Computed values

Formula & System & Theory & Remark & ¹⁷O quadrupolar coupling constant C_Q [MHz] \\
\hline
reduced-density amorphous InGaZnO$_{4}$ (ρ = 5.53 g cm⁻³) & O atom (bonded to 1 In, 1 Ga and 1 Zn; 2.24 Å from the defect) at interstitial H (charge -1; as a hydroxyl; nearest metals In at 2.5 Å, In at 2.7 Å, Ga at 2.9 Å, In at 3.0 Å and Ga at 3.0 Å) & LAK on r2SCAN geometries & such values missed their lab check; a learned potential made the glass; it may ionize in a larger cell; metals trap two of the electrons, and in HSE06 such forms are almost never as stable as charge +1 & 5.23 \\
a-In–Ga–Zn–O with cation ratio In:Ga:Zn = 10:1:1 & O atom (bonded to 2 In and 1 Ga at 1.81 to 2.20 Å), pristine structure from quench run 4 & LAK on r2SCAN geometries & such values missed their lab check; a learned potential made the glass & 4.02 \\